DFT results

With SevenNet-0 (machine-learned potential), we obtain for a neutral native Ca interstitial (Ca_{i}) in CaMn2NAs (#63) (30-atom supercell, referenced to the pure elements) an E_form of 2.78 eV.
Calculations on the (100) surface of CoPdP (P4/nmm) (5.3 Å film) with HSE06 hybrid DFT yield a calculated VBM–CBM gap of 0.00 eV.
With DFT-LDA, we obtain for Ge substituting for C (Ge_{C}) in TlBC4N4 (#15) (substitution level 1/16) a calculated width of the largest electronic gap close to E_F of 2.773 eV and a calculated ε(lowest unoccupied) − ε(highest occupied) of 2.773 eV.
With DFT (PBEsol), we obtain for Ge substituting for Mo (Ge_{Mo}) in rhombohedral MoS2 (substitution level 1/16) (remark: doubtful) a M_tot per cell of 0.415 μB and a largest local magnetic moment (spin contribution) of 0.057 μB.
Calculations on AuAg2 (#139) with DFT (PBEsol) yield a DOS within ~0.4 eV of E_F of 0.268 states/eV per atom.
With r2SCAN meta-GGA, we obtain for Ba substituting for Sr (Ba_{Sr}) (8-fold site) in beta-Sr2SiO4 (#14) (substitution level 1/8) a unit-cell parameter a of 5.709 Å, a unit-cell parameter b of 7.142 Å, a unit-cell parameter c of 11.17 Å, a doped-site bond distance d_avg, averaged over the 8 nearest neighbours of 2.730 Å and a ΔV/V (per-atom volumes) of 2.400 %.
Calculations on InBiSe2 (#160) with optB86b-vdW yield a calculated VBM–CBM gap of 0.65 eV.
With HSE12, we obtain for a neutral native Cu interstitial (Cu_{i}) in Ag7Cu (#139) (cell size N_atoms = 32) a DOS within ~0.4 eV of E_F of 0.227 states/eV per atom.
Calculations on a (010)-oriented slab of PbS2 (approximately 10 Å thick, with Sn on the outermost Pb sites) with r2SCAN meta-GGA yield an EA of 3.86 eV.
Calculations on Y3Cu4Si2 (#12) with r²SCAN+SOC yield a DOS within ~0.2 eV of E_F of 0.383 states/eV per atom.
Calculations on an InGeO3(10-10) slab (#162) (t_film = 4.6 Å) with DFT (PBEsol) yield a valence band maximum below the vacuum level of 5.52 eV.
Calculations on Ta3W2Al6 (Cmmm) with EAM (force field) (remark: doubtful: it relaxed to a cell whose proportions differ from the given one's by over 8%) yield an ω_max(Γ) of the simulation cell of 288.0 cm⁻¹ and an E_mix (ref. Ta5Al6 and W5Al6, both Cmmm) of -9.324 meV atom⁻¹.
With HSE06 hybrid DFT, we obtain for a B2 ScPt(1 1 0) slab (#221) (t_film = 13.8 Å) a DOS within ~0.2 eV of E_F of 0.499 states/eV per atom.
With r²SCAN+rVV10, we obtain for Sn substituting for Pd in Pd2In3 (P-3m1) (1 in 12) (remark: doubtful) a substitution energy E_sub of 2.28 eV.
With DFT (PBEsol), we obtain for YScCSe (#164) a DOS within ~0.4 eV of E_F of 0.136 states/eV per atom.
With r²SCAN+SOC, we obtain for Sr substituting for La in La2CuAl6Si4 (R-3m) (1 in 8) (remark: doubtful: it includes the strain energy of another functional's geometry) a substitution energy E_sub of 0.58 eV.
With r²SCAN+D3(BJ)-ATM, we obtain for TiS2I2 (#12) a calculated width of the largest electronic gap close to E_F of 0.948 eV and a calculated ε(lowest unoccupied) − ε(highest occupied) of 0.948 eV.
With MACE-MPA-0 (machine-learned potential), we obtain for Hf7ZrV6Fe6W4 (#160) a formation enthalpy of -0.13 eV per atom.
With DFT (PBEsol), we obtain for Zr substituting for Nb (Zr_{Nb}) (8-fold site) in Nb6Si5 (#15) (substitution level 1/24) a DOS within ~0.4 eV of E_F of 0.527 states/eV per atom.
With r2SCAN meta-GGA, we obtain for Sn substituting for Pt (Sn_{Pt}) in Cu3Au-type VPt3 (substitution level 1/24) a substitution energy E_sub of 0.20 eV.
Calculations on a neutral vacancy on the Te sublattice (V_{Te}) (site 3 of 4) in MgCd3Se2Te2 (#156) (48-atom supercell, referenced to the pure elements) with HSE06 hybrid DFT (remark: doubtful: it includes the strain energy of another functional's geometry) yield an E_form of 3.69 eV.
With DFT-LDA, we obtain for Y4Zn2Ge2AsN7 (#6) (dopants far apart) (remark: doubtful: it includes the strain energy of another functional's geometry) a pair interaction energy (negative = attractive) of 1.197 eV.
With DFT (PBEsol), we obtain for the (110) surface of Sr4CaTe5 (I4/mmm) (9.8 Å film) an EA of 2.77 eV.
Calculations on a neutral Pt-on-Se antisite (Pt_{Se}) (site 2 of 2) in Pt3TeSSe4 (#143) (cell size N_atoms = 27) with rMS-RPBEl yield a DOS within ~0.4 eV of E_F of 0.232 states/eV per atom.